Calculated properties

At the DFT-HSE06 level, a Cr substitutional on Hf in monoclinic hafnium(IV) oxide (charge +1, spin 1/2, about C1 symmetry, nucleus: O with 1 Cr at 2.08 Å and 3 Hf at 2.17 to 2.44 Å, 2.08 Å from the atom with the most spin) shows a l = 1 component of the spin population in the atom's PAW sphere of -0.015 electrons.
At the DFT-HSE06 level, C on O's site next to N on O's site in α-quartz SiO2 (space group P3221) (charge 0, spin 1/2, about C1 symmetry, nucleus: O with 2 Si at 1.61 to 1.62 Å, 2.81 Å from the atom with the most spin) shows a l = 1 component of the spin population in the atom's PAW sphere of 0.010 electrons.
At the DFT-HSE06 level, a F substitutional on O neighboring the H interstitial in α-aluminum(III) oxide (space group R-3c, no. 167) (charge +1, spin 1/2, about C1 symmetry, nucleus: O with 4 Al at 1.86 to 1.99 Å and 1 H at 1.99 Å, 1.99 Å from the atom with the most spin) (remark: this charge is never the stable one) shows a l = 1 component of the spin population in the atom's PAW sphere of 0.058 electrons.